Within DFT-r2SCAN, Bi$_{2}$O$_{2}$Se$_{3}$Sr$_{2}$ (#12) is found to have a constant-volume specific heat capacity at 298 K of 0.241 J/g·K.
Within DFT-r2SCAN, ErGaZn (#186) is found to have a minimum Zn–Ga interatomic distance of 2.57 Å and a minimum Er–Zn interatomic distance of 2.92 Å.